First-principles data

| Compound | Symmetry | System | Functional | Theoretical band gap [eV] |
|---|---|---|---|---|
| Co2 Si1 Ti1 | - | thin (110)-oriented layer, roughly 8 Å in thickness, outermost Co sites occupied by Fe | HSEsol | 0.00 |
| Mo2 Ti3 Zn1 (101) | P4/mmm | 9.0 Å slab | HSE | 0.00 |
| GdCu | Pm-3m | (110) surface, 9.7 Å film | optPBE-vdW | 0.00 |
| As2 Ba1 Ir1 Ru1 (100) | I-4m2 | 4.1 Å slab | HSE | 0.00 |
| As2 Mg1 O6 (11-20) | P-31m | 4.8 Å slab | GGA-PBEsol | 1.97 |
| La1 Ni4 Y2 Zn2 (010) | C2/m | 4.1 Å slab | HSE | 0.00 |
| Mn2Ge | Fmmm | - | GGA-PBEsol | 0.00 |
| Co1 Pd1 Si4 (11-20) | R-3m | 3.9 Å slab | optB88-vdW | 0.00 |
| Al6 Ga4 Hf1 Ti1 | I-42m | - | rev-vdW-DF2 | 0.00 |
| Ag1 Ru5 Sc6 (001) | Immm | 20.2 Å slab | r²SCAN | 0.00 |
| CuHfNS | R-3m | (11-20) surface, 7.2 Å film | r²SCAN+D3(BJ)-ATM | 1.17 |
| As1 Cr1 Te1 (100) | Pca21 | 9.4 Å slab | SCAN+rVV10 | 0.18 |